Computed values

According to MACE-MPA-0 (machine-learned potential), Ca3La6BC2Ge3 (C2/m) has a volume per atom of 26.1 Å³ per atom.

According to DFT (PBEsol), Mg5HgS4Se2 (P3m1, No. 156) has an effective mass of electrons of 0.20 m₀.

According to HSE06 hybrid DFT, MnFe8Pd2Ni (Pmm2) (remark: doubtful: the cell isn't fully relaxed) has an E_form of -0.10 eV atom⁻¹.

According to PBEsol+SOC, La2Pt5Si2 (P4/mmm, No. 123) has a mean density of states in a window of roughly ±0.2 eV centred on EF of 0.483 states/eV per atom.

According to DFT (PBEsol), Cs3Cl2Br (P-6m2, No. 187) (-0.8% strain applied along the [0001] axis) (remark: without LO-TO splitting) has a highest optical phonon frequency at Γ of 144 cm-1.

At the LAK level, ZrCo4Al5 (P4/mmm) shows a mean density of states in a window of roughly ±0.2 eV centred on EF of 0.340 states/eV per atom.

At the HSE06 hybrid DFT level, Mo2SSe2Te (P3m1) (+3% biaxial strain in the (0001) plane) shows a theoretical band-gap energy of 0.34 eV.

At the PET-OMat-S (machine-learned potential) level, Ag4CuAuBi2Te8 (I-4m2, No. 119) shows a compression modulus of 37 GPa.

According to DFT (PBEsol), LaAuSi (P63mc, No. 186) (remark: without LO-TO splitting) has a highest optical phonon frequency at Γ of 288 cm-1.

At the HISS level, C22H19NOSe (P1) (at 3 GPa) shows a theoretical minimum direct energy gap of 3.393 eV.

According to DFT (PBEsol), TiCo5 (Cm, No. 8) has a magnetic moment per atom of 0.85 μB/atom.

According to PET-OMat-S (machine-learned potential), ZrTiVN3 (P3m1) (+2.4% biaxial strain in the (0001) plane) has a total energy per atom referenced to zero strain of 11.68 meV/atom and a direction-averaged in-plane stress σip (positive for tension) of 7.857 GPa.

At the DFT-LDA level, AlGaS3 (Pmm2, No. 25) shows a theoretical band-gap energy of 1.58 eV.

At the PET-MAD-S 1.6 (machine-learned potential) level, AuAg (Pm-3m, No. 221) shows a volume per atom of 17.8 Å³ per atom.

According to MACE-MPA-0 (machine-learned potential), Cr3Au7 (C2/m, No. 12) (remark: not the ground state) has a compression modulus of 126 GPa.

At the SOGGA11 level, C4H2N10O7 (Pc, No. 7) (at a pressure of 1.5 GPa) (remark: doubtful) shows an effective mass of electrons of 7.87 m₀.